Calculated properties

HSE06 on r²SCAN+rVV10 geometries predicts that a 4-layer stack of GaSe in AbbA BccB CaaC BccB stacking (sites lettered from the bottom, anions in capitals) (remark: not checked against measurements) has a layer 1 contribution to the CBM (layers counted from the bottom) of 20 %, a layer 2 contribution to the CBM (layers counted from the bottom) of 32 %, a layer 3 contribution to the CBM (layers counted from the bottom) of 30 % and a layer 4 contribution to the CBM (layers counted from the bottom) of 18 %. r²SCAN on HSE06 geometries gives P at the Si position neighboring F at the O position in sinoite (disilicon dinitride oxide) (charge +1, spin 1/2, about C1 symmetry, nucleus: Si with 1 O at 1.61 Å and 3 N at 1.71 to 1.76 Å, 3.07 Å from the atom with the most spin) a N↑ − N↓ in the atom's Voronoi cell of 0.008 electrons. r²SCAN+rVV10 predicts that the reaction Mg-O + HF → Mg-F + H-O of one molecule with one Mg-O bond in a-CaMgSi$_{2}$O$_{6}$ (one representative bond (d = 2.14 Å), attacked Mg with 4 O neighbours, leaving O with 1 Si and 3 Mg neighbours at 88°, 116°, 133° to the bond, no molecule present) (remark: a learned potential made the glass) has an attacked-Mg Bader charge of 1.70 e and a partial charge (Bader) on the leaving O of -1.65 e. rev-vdW-DF2 predicts that the reaction SiH3N(CH3)2* → N(CH3)2* + SiH3* on Ru/Si-terminated CsCl-type RuSi(110) precovered with 4.1 N(CH3)2 per nm² (in-plane cell area 0.97 nm²) (remark: the saddle has no imaginary mode on a rigid slab; the surface itself rearranges; the layer rearranges into a higher form than its reference, and a lower one may exist; further bonds break past the saddle) has a breaking N-Si bond distance at the TS of 3.02 Å, a q$_{Bader}$(ads) at the TS of -0.45 e and a ZPE difference between transition state and initial state of -0.01 eV. PBEsol on HSE06 geometries gives a substitutional S impurity neighboring a substitutional Pt impurity in diamond cubic elemental silicon (charge +1, spin 1/2, about C1 symmetry, nucleus: Si with 1 Pt at 2.33 Å and 3 Si at 2.34 to 2.41 Å, 2.33 Å from the atom with the most spin) a N↑ − N↓ in the atom's Voronoi cell of 0.055 electrons. HSE06 on r²SCAN geometries gives a Ga atom (bonded to 4 O; to 5 O without the defect; 2.31 Å from the defect) at an O vacancy holding one H (charge -1; as H on metal; the missing O was bonded to 2 In and 2 Ga; nearest metals Ga at 1.6 Å, Ga at 1.7 Å, In at 2.5 Å, In at 2.9 Å and In at 3.5 Å) in amorphous In-Ga-Zn oxide (In:Ga:Zn = 3:2:1) (remark: such values missed their lab check; a learned potential made the glass; metals trap two of the electrons, and in HSE06 such forms are almost never as stable as charge +1; includes a lasting rearrangement of the glass) a ⁷¹Ga QCC (C_Q) of 23.4 MHz. PBEsol predicts that the band of the rock of CH3 bonded to N (the 2nd highest in wavenumber of 3 such; 3 modes per cell) at the reacting site after the step O-H* + Hf(NMe2)4 → O-Hf(NMe2)3* + HNMe2 on Ge(100)-2×1 saturated with one OH and one H per dimer (OH groups aligned on one side of the row) (in-plane cell area of 1.3 nm²) (remark: not checked against measurements; another conformer than in r2SCAN+rVV10; the product may have lower forms) has an IR band intensity per simulation cell (electric field along the surface normal) of 2.4 km/mol. optB86b-vdW on r²SCAN geometries gives Ti diffusion via vacancies in divanadium nitride (V$_{2}$N) (P$\bar{3}$1m) (occupying the V lattice site, associated with a missing V atom) (remark: not checked against measurements) a solute–vacancy binding enthalpy at 0 K (positive when the pair is bound) of 0.01 eV.